Computed values

crystal; symmetry; system; functional; remark; highest optical phonon frequency at Γ [1/cm]
ScPtF6; P-1; -; DFT-HSE06; without LO-TO splitting; 644
ordered TiPdGe0.5Si0.5; R3m; -1.2% biaxial strain in the (0001) plane; DFT-r2SCAN; without LO-TO splitting; 319
YScO4; Cm; +2% biaxial strain in the (010) plane; DFT-r2SCAN; without LO-TO splitting; 915
Y2In2GaN5; R-3m; -2.25% biaxial strain in the (10-10) plane, other dimensions held; DFT-HSE06; without LO-TO splitting; 649